Crystal  Symmetry  System  Theory  Ti-N bond length (most elongated bond of this type) under a shear strain of 0% [Å]  Ti-N bond length (most elongated bond of this type) under a shear strain of 1.4% [Å]  Ti-N bond length (most elongated bond of this type) under a shear strain of 3.5% [Å]  Ti-N bond length (most elongated bond of this type) under a shear strain of 7% [Å]  Ti-N bond length (most elongated bond of this type) under a shear strain of 10.5% [Å]  Ti-N bond length (most elongated bond of this type) under a shear strain of 14% [Å]
Ti₂N  P4₂/mnm  anti-rutile-type structure, in shear on (010) along [001], other stresses relaxed  r²SCAN  2.072  2.080  2.092  2.113  2.135  2.154